Calculated properties

Crystal	Symmetry	Functional	Result	experimental value
Zr4ZnGa	P4/mcc	DFT (r2SCAN)	bare intraband plasma frequency ħω_p 3.23 eV; smallest eigenvalue of the unscreened plasma frequency tensor 2.69 eV; lowest bulk plasmon energy 16.24 eV; solar absorptance of an opaque sample 40 %; daylight transmission at 10 nm thickness 22 %; width of the hyperbolic frequency range 0.00 eV	-
Ca2MgPt4Zn3	P-4m2	DFT (r2SCAN)	bare intraband plasma frequency ħω_p 4.39 eV; smallest eigenvalue of the unscreened plasma frequency tensor 4.21 eV; plasmonic FOM (−Re ε/Im ε) at 633 nm 0.41; solar absorptance of an opaque sample 36 %; daylight transmission at 10 nm thickness 28 %; width of the hyperbolic frequency range 0.00 eV	-
Fe2Ir3Zn	P4/mmm	DFT (r2SCAN)	bare intraband plasma frequency ħω_p 5.16 eV; smallest eigenvalue of the unscreened plasma frequency tensor 4.32 eV; lowest bulk plasmon energy 20.88 eV; solar absorptance of an opaque sample 43 %; daylight transmission at 10 nm thickness 14 %; width of the hyperbolic frequency range 0.00 eV	-
Sc2PdAg	P4/mmm	DFT (r2SCAN)	bare intraband plasma frequency ħω_p 6.02 eV; smallest eigenvalue of the unscreened plasma frequency tensor 5.92 eV; lowest bulk plasmon energy 11.36 eV; plasmonic FOM (−Re ε/Im ε) at 633 nm 0.67; solar absorptance of an opaque sample 39 %; daylight transmission at 10 nm thickness 58 %	-
Y2CuGa3	Pmm2	DFT (r2SCAN)	bare intraband plasma frequency ħω_p 4.77 eV; smallest eigenvalue of the unscreened plasma frequency tensor 3.89 eV; lowest bulk plasmon energy 14.10 eV; plasmonic FOM (−Re ε/Im ε) at 633 nm 0.31; solar absorptance of an opaque sample 44 %; daylight transmission at 10 nm thickness 36 %	-
ZrMo4	I4/m	DFT (r2SCAN)	bare intraband plasma frequency ħω_p 6.51 eV; smallest eigenvalue of the unscreened plasma frequency tensor 6.21 eV; lowest bulk plasmon energy 10.95 eV; plasmonic FOM (−Re ε/Im ε) at 633 nm 0.12; solar absorptance of an opaque sample 33 %; daylight transmission at 10 nm thickness 15 %	-
bcc elemental silver	-	DFT (r2SCAN)	bare intraband plasma frequency ħω_p 9.38 eV; interband absorption edge 3.04 eV; plasmonic FOM (−Re ε/Im ε) at 633 nm 15; solar absorptance of an opaque sample 6 %; daylight transmission at 10 nm thickness 59 %; mean imaginary dielectric constant ε₂ due to interband transitions at wavelengths of 800 to 2500 nm 0.00	Ag (phase not stated): plasma energy = 9.01 eV (Drude fit to measurements, epsilon infinity taken as 1)
Mg2Pt3Ga2	R-3m	DFT (r2SCAN)	bare intraband plasma frequency ħω_p 5.49 eV; smallest eigenvalue of the unscreened plasma frequency tensor 1.84 eV; lowest bulk plasmon energy 16.69 eV; plasmonic FOM (−Re ε/Im ε) at 633 nm 0.19; solar absorptance of an opaque sample 39 %; daylight transmission at 10 nm thickness 26 %	-
La5MgCo2	Immm	DFT (r2SCAN)	bare intraband plasma frequency ħω_p 3.12 eV; smallest eigenvalue of the unscreened plasma frequency tensor 2.90 eV; lowest bulk plasmon energy 10.20 eV; plasmonic FOM (−Re ε/Im ε) at 633 nm 0.26; solar absorptance of an opaque sample 37 %; daylight transmission at 10 nm thickness 24 %	-
SrCa3Ag8	R3m	DFT (r2SCAN)	bare intraband plasma frequency ħω_p 4.18 eV; smallest eigenvalue of the unscreened plasma frequency tensor 4.11 eV; lowest bulk plasmon energy 8.48 eV; plasmonic FOM (−Re ε/Im ε) at 633 nm 2.8; solar absorptance of an opaque sample 19 %; daylight transmission at 10 nm thickness 59 %	-
Sr2Cu2Al3	C2/m	DFT (r2SCAN)	bare intraband plasma frequency ħω_p 4.27 eV; smallest eigenvalue of the unscreened plasma frequency tensor 3.54 eV; lowest bulk plasmon energy 11.85 eV; plasmonic FOM (−Re ε/Im ε) at 633 nm 0.21; solar absorptance of an opaque sample 42 %; daylight transmission at 10 nm thickness 28 %	-
Hf6PdGe2	P-62m	DFT (r2SCAN)	bare intraband plasma frequency ħω_p 3.44 eV; smallest eigenvalue of the unscreened plasma frequency tensor 2.06 eV; lowest bulk plasmon energy 16.58 eV; plasmonic FOM (−Re ε/Im ε) at 633 nm 0.05; solar absorptance of an opaque sample 44 %; daylight transmission at 10 nm thickness 23 %	-